DFT results

1. bare Ru(0001) against amorphous Si₃N₄ having 4.3 NH₂ and 4.3 NH sites per nm², initial uptake of tricarbonyl(2,3-dimethylbutadiene)ruthenium after the inhibitor 3-hexyne (100 Pa; a layer with a one-molecule gap in each cell wherever it stays), precursor supplied at 10 Pa: transition-state theory on optB88-vdW//r2SCAN+rVV10 (no better than guessing on published processes) (remark: r2SCAN+rVV10 missed its lab check on sticking probabilities; first steps on ideal surfaces, not a film's selectivity; one patch of a glass that a learned potential made; the slab has a lower form; this approach missed its lab check on selectivity; uptake on Ru(0001) is rough) orders of magnitude by which uptake on Ru(0001) is faster than on Si₃N₄ at 150 °C -3.0, orders of magnitude by which uptake on Ru(0001) is faster than on Si₃N₄ at 250 °C -2.9, orders of magnitude by which uptake on Ru(0001) is faster than on Si₃N₄ at 350 °C -2.8